{"formula": "Mg4Sn3SiN8", "sg": "R3m, no. 160", "xc": "r²SCAN", "mixing enthalpy with respect to R3m MgSnN2 and R3m MgSiN2 [meV per atom]": 14.81}
{"formula": "lanthanum yttriate (LaYO3)", "sg": "P3m1, no. 156", "case": "(11-20) slab, d_slab = 7.6 Å", "xc": "GGA-PBEsol", "⟨dNN⟩ [Å]": 2.208, "extent of the slab's atomic coordinates along the surface normal [Å]": 5.930, "minimum distance between any two atoms [Å]": 2.134}
{"formula": "YIn2N3 (010) surface", "sg": "Immm, no. 71", "case": "d_slab = 7.2 Å", "xc": "GGA-PBEsol", "CBM depth below vacuum [eV]": 3.73}
{"formula": "Bi4S3Se3", "sg": "C2/m, no. 12", "xc": "SevenNet-0+D3(BJ) (machine-learned potential)", "lowest zone-center optical phonon frequency (negative if imaginary) [cm⁻¹]": 31.74}
{"formula": "CuPt-ordered InGaAs2 (11-20) surface", "case": "d_slab = 4.2 Å", "xc": "GGA-PBE", "surface energy [J m-2]": 0.36}
{"formula": "La4N3HF2", "sg": "Pm, no. 6", "xc": "PET-MAD-S 1.6 (machine-learned potential)", "G_Hill [GPa]": 26.50, "isotropic Young's modulus in the Voigt–Reuss–Hill (VRH) scheme [GPa]": 72.07, "maximum phonon frequency at Γ (simulation cell) [cm⁻¹]": 908.3}
{"formula": "Ti3Co3GeSi2", "sg": "P31m, no. 157", "xc": "r²SCAN", "cell length a [Å]": 5.999, "length of lattice vector c [Å]": 3.757}
{"formula": "InAlN2", "sg": "P3m1, no. 156", "case": "neutral Al(In) defect, 36-atom host supercell, chemical potentials taken from the elemental phases", "xc": "r²SCAN", "formation enthalpy [eV]": -3.41}